DFT results

r2SCANh predicts that Hf2(CN2)N2 (space group No. 164) (anion: N) has an energy of hydrolysis to NH3 of -1.65 eV per H₂O. r2SCAN meta-GGA predicts that InAlN2 (space group Pna21) (anion: N) has an energy of hydrolysis to NH3 of -1.34 eV per H₂O.